Within r2SCAN+U, YCoF$_5$ in C2/c is found to have a C$_{44}$ of 36.5 GPa, a C$_{55}$ of 64.5 GPa, a C$_{66}$ of 19.9 GPa, a C$_{15}$ of 67.7 GPa, a C$_{25}$ of -21.4 GPa and a C$_{35}$ of -20.4 GPa.
Within r2SCAN+rVV10, C$_{17}$H$_{12}$FNO in P$\bar{1}$ is found to have a C$_{11}$ of 28.5 GPa, a C$_{12}$ of 11.8 GPa, a C$_{13}$ of 6.2 GPa, a C$_{22}$ of 15.0 GPa, a C$_{23}$ of 6.5 GPa and a C$_{33}$ of 28.2 GPa.
Within r2SCAN, Zr3NiCu2 in Cmmm is found to have a C$_{11}$ of 181 GPa, a C$_{12}$ of 99.7 GPa, a C$_{13}$ of 111 GPa, a C$_{22}$ of 175 GPa, a C$_{23}$ of 107 GPa and a C$_{33}$ of 160 GPa.
CsCuSe$_4$ in P2$_1$2$_1$2$_1$ was studied in r2SCAN+rVV10, where its C$_{11}$ equals 76.9 GPa, its C$_{12}$ equals 7.7 GPa, its C$_{13}$ equals 8.6 GPa, its C$_{22}$ equals 29.4 GPa, its C$_{23}$ equals 9.5 GPa and its C$_{33}$ equals 27.6 GPa.
Within r2SCAN+rVV10, K5TlBr6 in C2/m is found to have a C$_{44}$ of 15.3 GPa, a C$_{55}$ of 15.3 GPa, a C$_{66}$ of 9.9 GPa, a C$_{15}$ of -7.7 GPa, a C$_{25}$ of 7.7 GPa and a C$_{35}$ of 0.0 GPa.
Within r2SCAN, Ca$_2$MnRh$_2$ in Immm is found to have a C$_{44}$ of 24.6 GPa, a C$_{55}$ of 33.1 GPa and a C$_{66}$ of 39.7 GPa.
ZnAl$_2$ in I4/mmm was studied in r2SCAN, where its C$_{11}$ equals 141 GPa, its C$_{12}$ equals 71.9 GPa, its C$_{13}$ equals 60.8 GPa, its C$_{33}$ equals 149 GPa, its C$_{44}$ equals 34.6 GPa and its C$_{66}$ equals 33.3 GPa.
Within r2SCAN, Pd$_2$ZnAl$_6$ in C2/m is found to have a C$_{44}$ of 54.7 GPa, a C$_{55}$ of 60.5 GPa, a C$_{66}$ of 50.4 GPa, a C$_{15}$ of 2.6 GPa, a C$_{25}$ of -4.0 GPa and a C$_{35}$ of 4.9 GPa.
Bi$_2$Te$_7$Cl$_8$ in P$\bar{1}$ was studied in r2SCAN+rVV10, where its C$_{45}$ equals 1.0 GPa, its C$_{46}$ equals -0.1 GPa and its C$_{56}$ equals 0.9 GPa.
La$_9$Ru$_4$In$_5$ in I4/mmm was studied in r2SCAN, where its C$_{11}$ equals 85.0 GPa, its C$_{12}$ equals 33.5 GPa, its C$_{13}$ equals 30.8 GPa, its C$_{33}$ equals 137 GPa, its C$_{44}$ equals 22.5 GPa and its C$_{66}$ equals 10.0 GPa.
SeS in C2 was studied in r2SCAN+rVV10, where its C$_{11}$ equals 35.6 GPa, its C$_{12}$ equals 2.5 GPa, its C$_{13}$ equals -1.2 GPa, its C$_{22}$ equals 18.6 GPa, its C$_{23}$ equals 16.3 GPa and its C$_{33}$ equals 26.9 GPa.
Within r2SCAN+rVV10, Y$_6$BiSb$_2$Te$_3$ in C2/m is found to have a C$_{46}$ of -10.5 GPa.
Zr$_2$CP in P6$_3$/mmc was studied in r2SCAN, where its C$_{11}$ equals 310 GPa, its C$_{12}$ equals 95.2 GPa, its C$_{13}$ equals 114 GPa, its C$_{33}$ equals 363 GPa and its C$_{44}$ equals 149 GPa.
Within r2SCAN, Ti$_2$CuGa$_3$ in Cm is found to have a C$_{44}$ of 86.8 GPa, a C$_{55}$ of 67.3 GPa, a C$_{66}$ of 85.6 GPa, a C$_{15}$ of 15.0 GPa, a C$_{25}$ of -2.4 GPa and a C$_{35}$ of 25.5 GPa.
CoGe(BO$_3$)$_2$ in R$\bar{3}$ was studied in r2SCAN+U, where its C$_{15}$ equals 5.1 GPa.
Within r2SCAN, Na$_3$Y(CO$_3$)$_3$ in Ama2 is found to have a C$_{11}$ of 155 GPa, a C$_{12}$ of 39.1 GPa, a C$_{13}$ of 51.6 GPa, a C$_{22}$ of 142 GPa, a C$_{23}$ of 47.9 GPa and a C$_{33}$ of 83.2 GPa.